First-principles data

YTiF6 in Fm-3m, +1% biaxial strain in the (110) plane, other dimensions held by hybrid DFT (HSE06) → magnetic moment 0.12 μB/atom
HfTi3Si4 in Pmmm, -2% uniaxial strain along [100] by DFT (r2SCAN) → DOS within ~0.2 eV of EF 0.548 states/eV per atom, E_strained − E_unstrained 2.840 meV atom⁻¹, applied uniaxial stress (σ > 0 for tension) -3.025 GPa
Ca4N2BrI in R-3m by DFT (PBEsol) → ΔHf -1.45 eV per atom
orthorhombic NbPtSi in Imma, orthorhombic by DFT (r2SCAN) → DOS within ~0.2 eV of EF 0.415 states/eV per atom
tetragonal YRh2GaGe in P4/nmm, tetragonal, lattice parameters set to YRh2GaSi values by DFT (PBEsol) → calculated Eg 0.00 eV
ScSn2N3 in P-3m1 by DFT (r2SCAN) → calculated Eg 0.00 eV
tetragonal Nb3Mo5 in P4/mmm, tetragonal by WC → DOS within ~0.2 eV of EF 0.503 states/eV per atom
orthorhombic BaAgInGa2 in Imm2, orthorhombic by rMS-RPBEl → DOS within ~0.2 eV of EF 0.395 states/eV per atom
monoclinic WMo2NbO8 in P2/m, monoclinic, lattice parameters set to WMo2VO8 values by DFT (LDA) → DOS within ~0.4 eV of EF 0.413 states/eV per atom
rhombohedral KBa2O6I in R-3, rhombohedral by hybrid DFT (HSE06) → calculated minimum direct band gap 5.202 eV, median optical transition energy 11.77 eV
tetragonal TaNb9 in P4/mmm, tetragonal, +1% biaxial strain parallel to (001) by rMS-RPBEl (remark: doubtful: the k-mesh, or the interpolation on it, may be too coarse) → DOS within ~0.2 eV of EF 1.609 states/eV per atom
rhombohedral Sc4Ir2Zn in R-3m, rhombohedral by hybrid DFT (HSE06) → calculated Eg 0.00 eV